Crystal	Case	Functional	Remark	Result
an isolated pair of neutral Pd and Au atoms	lowest electronic state found, head-on collision, by centre-of-mass energy	scalar-relativistic LDA	not checked against measurements	distance of closest approach r0 at E = 1 eV 1.922 Å; distance of closest approach r0 at E = 3 eV 1.846 Å; distance of closest approach r0 at E = 10 eV 1.689 Å; distance of closest approach r0 at E = 30 eV 1.487 Å; distance of closest approach r0 at E = 100 eV 1.227 Å; distance of closest approach r0 at E = 300 eV 0.982 Å
O–Mo pair (neutral atoms, isolated)	head-on approach along the lowest potential curve found, at the stated c.m. energy	scalar-relativistic PBE0	not checked against measurements	distance of closest approach r0 at E = 1 eV 1.300 Å; distance of closest approach r0 at E = 3 eV 1.260 Å; distance of closest approach r0 at E = 10 eV 1.164 Å; distance of closest approach r0 at E = 30 eV 1.020 Å; distance of closest approach r0 at E = 100 eV 0.826 Å; distance of closest approach r0 at E = 300 eV 0.643 Å
an isolated pair of neutral I and Os atoms	lowest electronic state found, head-on collision, by centre-of-mass energy	scalar-relativistic r2SCAN	not checked against measurements; lacks spin-orbit coupling, which matters here	distance of closest approach r0 at E = 1 eV 1.971 Å; distance of closest approach r0 at E = 3 eV 1.897 Å; distance of closest approach r0 at E = 10 eV 1.743 Å; distance of closest approach r0 at E = 30 eV 1.538 Å; distance of closest approach r0 at E = 100 eV 1.269 Å
Br–Y pair (neutral atoms, isolated)	head-on approach along the lowest potential curve found, at the stated c.m. energy	scalar-relativistic r2SCAN	not checked against measurements	distance of closest approach r0 at E = 1 eV 1.901 Å; distance of closest approach r0 at E = 3 eV 1.835 Å; distance of closest approach r0 at E = 10 eV 1.679 Å; distance of closest approach r0 at E = 30 eV 1.457 Å; distance of closest approach r0 at E = 100 eV 1.150 Å; distance of closest approach r0 at E = 300 eV 0.876 Å
an isolated pair of neutral B and Zr atoms	lowest electronic state found, head-on collision, by centre-of-mass energy	scalar-relativistic CCSD(T)	not checked against measurements	distance of closest approach r0 at E = 1 eV 1.495 Å; distance of closest approach r0 at E = 3 eV 1.409 Å; distance of closest approach r0 at E = 10 eV 1.239 Å; distance of closest approach r0 at E = 30 eV 1.036 Å; distance of closest approach r0 at E = 100 eV 0.799 Å; distance of closest approach r0 at E = 300 eV 0.577 Å
Na–Ir pair (neutral atoms, isolated)	head-on approach along the lowest potential curve found, at the stated c.m. energy	scalar-relativistic r2SCAN	not checked against measurements; lacks spin-orbit coupling, which matters here	distance of closest approach r0 at E = 1 eV 1.860 Å; distance of closest approach r0 at E = 3 eV 1.730 Å; distance of closest approach r0 at E = 10 eV 1.497 Å; distance of closest approach r0 at E = 30 eV 1.250 Å; distance of closest approach r0 at E = 100 eV 0.993 Å
Na–Pt pair (neutral atoms, isolated)	head-on approach along the lowest potential curve found, at the stated c.m. energy	scalar-relativistic CCSD(T)	not checked against measurements; less sure, as one determinant describes the pair poorly	distance of closest approach r0 at E = 300 eV 0.765 Å
Zn–Te pair (neutral atoms, isolated)	head-on approach along the lowest potential curve found, at the stated c.m. energy	scalar-relativistic LDA	not checked against measurements	distance of closest approach r0 at E = 1 eV 1.859 Å; distance of closest approach r0 at E = 3 eV 1.760 Å; distance of closest approach r0 at E = 10 eV 1.579 Å; distance of closest approach r0 at E = 30 eV 1.359 Å; distance of closest approach r0 at E = 100 eV 1.101 Å; distance of closest approach r0 at E = 300 eV 0.878 Å
Rh–Sb pair (neutral atoms, isolated)	head-on approach along the lowest potential curve found, at the stated c.m. energy	scalar-relativistic r2SCAN	not checked against measurements	distance of closest approach r0 at E = 1 eV 1.902 Å; distance of closest approach r0 at E = 3 eV 1.828 Å; distance of closest approach r0 at E = 10 eV 1.674 Å; distance of closest approach r0 at E = 30 eV 1.478 Å; distance of closest approach r0 at E = 100 eV 1.218 Å; distance of closest approach r0 at E = 300 eV 0.965 Å
Ca–Hg pair (neutral atoms, isolated)	head-on approach along the lowest potential curve found, at the stated c.m. energy	scalar-relativistic ωB97M-V	not checked against measurements	distance of closest approach r0 at E = 1 eV 2.561 Å; distance of closest approach r0 at E = 3 eV 2.216 Å; distance of closest approach r0 at E = 10 eV 1.799 Å; distance of closest approach r0 at E = 30 eV 1.455 Å; distance of closest approach r0 at E = 100 eV 1.131 Å; distance of closest approach r0 at E = 300 eV 0.875 Å
Li–Re pair (neutral atoms, isolated)	head-on approach along the lowest potential curve found, at the stated c.m. energy	scalar-relativistic LDA	not checked against measurements; lacks spin-orbit coupling, which matters here	distance of closest approach r0 at E = 1 eV 1.708 Å; distance of closest approach r0 at E = 3 eV 1.522 Å; distance of closest approach r0 at E = 10 eV 1.206 Å; distance of closest approach r0 at E = 30 eV 0.977 Å; distance of closest approach r0 at E = 100 eV 0.736 Å
an isolated pair of neutral Mg and Pt atoms	lowest electronic state found, head-on collision, by centre-of-mass energy	scalar-relativistic ωB97M-V	not checked against measurements; lacks spin-orbit coupling, which matters here	distance of closest approach r0 at E = 1 eV 1.797 Å; distance of closest approach r0 at E = 3 eV 1.697 Å; distance of closest approach r0 at E = 10 eV 1.511 Å; distance of closest approach r0 at E = 30 eV 1.288 Å; distance of closest approach r0 at E = 100 eV 1.022 Å
Fe–Os pair (neutral atoms, isolated)	head-on approach along the lowest potential curve found, at the stated c.m. energy	scalar-relativistic MP2	not checked against measurements; lacks spin-orbit coupling, which matters here	distance of closest approach r0 at E = 100 eV 1.053 Å
B–Re pair (neutral atoms, isolated)	head-on approach along the lowest potential curve found, at the stated c.m. energy	scalar-relativistic CCSD(T)	not checked against measurements	distance of closest approach r0 at E = 1000 eV 0.4169 Å; distance of closest approach r0 at E = 3000 eV 0.2723 Å
Cs–Tl pair (neutral atoms, isolated)	head-on approach along the lowest potential curve found, at the stated c.m. energy	scalar-relativistic CCSD(T)	not checked against measurements	distance of closest approach r0 at E = 300 eV 1.059 Å; distance of closest approach r0 at E = 1000 eV 0.792 Å; distance of closest approach r0 at E = 3000 eV 0.580 Å
an isolated pair of neutral Si and V atoms	lowest electronic state found, head-on collision, by centre-of-mass energy	scalar-relativistic ωB97M-V	not checked against measurements	distance of closest approach r0 at E = 1 eV 1.708 Å; distance of closest approach r0 at E = 3 eV 1.596 Å; distance of closest approach r0 at E = 10 eV 1.396 Å; distance of closest approach r0 at E = 30 eV 1.164 Å; distance of closest approach r0 at E = 100 eV 0.916 Å; distance of closest approach r0 at E = 300 eV 0.673 Å
Te–Hf pair (neutral atoms, isolated)	head-on approach along the lowest potential curve found, at the stated c.m. energy	scalar-relativistic LDA	not checked against measurements	distance of closest approach r0 at E = 300 eV 0.987 Å; distance of closest approach r0 at E = 1000 eV 0.739 Å; distance of closest approach r0 at E = 3000 eV 0.545 Å
an isolated pair of neutral Pd and La atoms	lowest electronic state found, head-on collision, by centre-of-mass energy	scalar-relativistic CCSD(T)	not checked against measurements	distance of closest approach r0 at E = 1 eV 1.836 Å; distance of closest approach r0 at E = 3 eV 1.770 Å; distance of closest approach r0 at E = 10 eV 1.632 Å; distance of closest approach r0 at E = 30 eV 1.443 Å; distance of closest approach r0 at E = 100 eV 1.200 Å; distance of closest approach r0 at E = 300 eV 0.975 Å
Sc–Se pair (neutral atoms, isolated)	head-on approach along the lowest potential curve found, at the stated c.m. energy	scalar-relativistic LDA	not checked against measurements	distance of closest approach r0 at E = 1000 eV 0.536 Å; distance of closest approach r0 at E = 3000 eV 0.3718 Å
an isolated pair of neutral Ne and Si atoms	lowest electronic state found, head-on collision, by centre-of-mass energy	scalar-relativistic CCSD(T)	not checked against measurements	distance of closest approach r0 at E = 1 eV 1.890 Å; distance of closest approach r0 at E = 3 eV 1.554 Å; distance of closest approach r0 at E = 10 eV 1.239 Å; distance of closest approach r0 at E = 30 eV 1.002 Å; distance of closest approach r0 at E = 100 eV 0.773 Å; distance of closest approach r0 at E = 300 eV 0.558 Å
an isolated pair of neutral Mg and Ta atoms	lowest electronic state found, head-on collision, by centre-of-mass energy	scalar-relativistic r2SCAN	not checked against measurements; lacks spin-orbit coupling, which matters here	distance of closest approach r0 at E = 1 eV 2.152 Å; distance of closest approach r0 at E = 3 eV 1.952 Å; distance of closest approach r0 at E = 10 eV 1.618 Å; distance of closest approach r0 at E = 30 eV 1.315 Å; distance of closest approach r0 at E = 100 eV 1.017 Å
He–Co pair (neutral atoms, isolated)	head-on approach along the lowest potential curve found, at the stated c.m. energy	scalar-relativistic PBE0	not checked against measurements	distance of closest approach r0 at E = 1000 eV 0.2203 Å; distance of closest approach r0 at E = 3000 eV 0.1198 Å
an isolated pair of neutral Ti and Os atoms	lowest electronic state found, head-on collision, by centre-of-mass energy	scalar-relativistic r2SCAN	not checked against measurements	distance of closest approach r0 at E = 300 eV 0.841 Å; distance of closest approach r0 at E = 1000 eV 0.628 Å; distance of closest approach r0 at E = 3000 eV 0.4497 Å
Nb–Sn pair (neutral atoms, isolated)	head-on approach along the lowest potential curve found, at the stated c.m. energy	scalar-relativistic CCSD(T)	not checked against measurements	distance of closest approach r0 at E = 1 eV 2.045 Å; distance of closest approach r0 at E = 3 eV 1.944 Å; distance of closest approach r0 at E = 10 eV 1.754 Å; distance of closest approach r0 at E = 30 eV 1.509 Å; distance of closest approach r0 at E = 100 eV 1.213 Å
F–Xe pair (neutral atoms, isolated)	head-on approach along the lowest potential curve found, at the stated c.m. energy	scalar-relativistic ωB97M-V	not checked against measurements	distance of closest approach r0 at E = 1000 eV 0.4917 Å; distance of closest approach r0 at E = 3000 eV 0.3238 Å
Ca–Ge pair (neutral atoms, isolated)	head-on approach along the lowest potential curve found, at the stated c.m. energy	scalar-relativistic Hartree-Fock	not checked against measurements	distance of closest approach r0 at E = 1 eV 2.205 Å; distance of closest approach r0 at E = 3 eV 2.037 Å; distance of closest approach r0 at E = 10 eV 1.678 Å; distance of closest approach r0 at E = 30 eV 1.340 Å; distance of closest approach r0 at E = 100 eV 1.028 Å; distance of closest approach r0 at E = 300 eV 0.754 Å
Be–Cd pair (neutral atoms, isolated)	head-on approach along the lowest potential curve found, at the stated c.m. energy	scalar-relativistic MP2	not checked against measurements	distance of closest approach r0 at E = 3 eV 1.772 Å; distance of closest approach r0 at E = 10 eV 1.370 Å; distance of closest approach r0 at E = 30 eV 1.065 Å; distance of closest approach r0 at E = 300 eV 0.568 Å; distance of closest approach r0 at E = 1000 eV 0.3631 Å; distance of closest approach r0 at E = 3000 eV 0.2258 Å
B–Ne pair (neutral atoms, isolated)	head-on approach along the lowest potential curve found, at the stated c.m. energy	scalar-relativistic MP2	not checked against measurements	distance of closest approach r0 at E = 1 eV 1.777 Å; distance of closest approach r0 at E = 3 eV 1.358 Å; distance of closest approach r0 at E = 10 eV 1.009 Å; distance of closest approach r0 at E = 30 eV 0.788 Å; distance of closest approach r0 at E = 100 eV 0.578 Å; distance of closest approach r0 at E = 300 eV 0.401 Å
He–W pair (neutral atoms, isolated)	head-on approach along the lowest potential curve found, at the stated c.m. energy	scalar-relativistic CCSD(T)	not checked against measurements; lacks spin-orbit coupling, which matters here	distance of closest approach r0 at E = 1 eV 1.796 Å; distance of closest approach r0 at E = 3 eV 1.424 Å; distance of closest approach r0 at E = 10 eV 1.158 Å; distance of closest approach r0 at E = 30 eV 0.918 Å; distance of closest approach r0 at E = 100 eV 0.665 Å
N–Ru pair (neutral atoms, isolated)	head-on approach along the lowest potential curve found, at the stated c.m. energy	scalar-relativistic CCSD(T)	not checked against measurements	distance of closest approach r0 at E = 1000 eV 0.4237 Å; distance of closest approach r0 at E = 3000 eV 0.2755 Å
Al–Te pair (neutral atoms, isolated)	head-on approach along the lowest potential curve found, at the stated c.m. energy	scalar-relativistic CCSD(T)	not checked against measurements; less sure, as one determinant describes the pair poorly	distance of closest approach r0 at E = 1000 eV 0.545 Å
an isolated pair of neutral S and Nb atoms	lowest electronic state found, head-on collision, by centre-of-mass energy	scalar-relativistic PBE0	not checked against measurements	distance of closest approach r0 at E = 1000 eV 0.535 Å; distance of closest approach r0 at E = 3000 eV 0.3636 Å